Computed values

CaMn(HAsO4)2·2H2O (P-1)
functional: HSE
theoretical minimum direct band gap: 4.15 eV

InLaSr2Se5 (Cmc21, #36)
functional: r2SCAN+rVV10
elastic constant C11: 93.0 GPa
elastic constant C12: 26.0 GPa
elastic constant C13: 33.1 GPa
elastic constant C22: 43.9 GPa
elastic constant C23: 32.6 GPa
elastic constant C33: 63.1 GPa

Sn3SeS2 (C2/c)
functional: r2SCAN+rVV10
absorption cross section per unit volume of a small sphere in water from 400 to 700 nm: 8.2 μm²/μm³
absorption cross section per unit volume of a small sphere in water from 700 to 1350 nm: 2.4 μm²/μm³

Ca5Sb3O (I4/mcm, #140), 121Sb Mössbauer effect
functional: r2SCAN+rVV10
average isomer shift relative to InSb: 1.12 mm/s

ScNiSi3 (Cmmm)
functional: r²SCAN
average atomic basin volume of scandium from Bader analysis: 11.0 Å3
average atomic basin volume of nickel from Bader analysis: 15.2 Å3
average atomic basin volume of silicon from Bader analysis: 16.4 Å3

CoCaGe2O6 (C2/c, #15)
functional: r2SCAN+U
B0: 109 GPa

CeYAsO2 (I4mm)
functional: r²SCAN
hole effective mass mh* in the (001) plane: 0.52 m0
hole effective mass along c: 2.8 m0

Pt2Co (I4/mmm, #139)
functional: r²SCAN
remark: metallic, and in good metals electrons carry most of the heat
carrier thermal conductivity LσT at room temperature calculated with PBEsol: 180 W m-1 K-1
B/G: 2.42
longitudinal acoustic velocity: 4.58 km/s
transverse sound velocity: 2.36 km/s
average sound speed v_avg: 2.64 km/s
Debye temperature: 326 K
amorphous limit of the lattice thermal conductivity: 0.89 W m-1 K-1

K2HBO2 (Cmc21, #36)
functional: r2SCAN shifted to the HSE06 gap
refractive index at 589 nm for light polarized along a: 1.63
refractive index at 589 nm for light polarized along b: 1.58
refractive index along the c axis at 589 nm: 1.57

NaBaAsO4 (P3m1)
functional: r²SCAN
atomic volume: 15 Å3/atom

spinel zinc cobaltite
functional: r2SCAN+U
B0: 229 GPa

ZnCuRhTi (I-4m2, #119)
functional: r²SCAN
reflectance at a wavelength of 450 nm: 53 %
reflectance at a wavelength of 550 nm: 53 %
reflectance at a wavelength of 633 nm: 56 %
reflectance at a wavelength of 650 nm: 56 %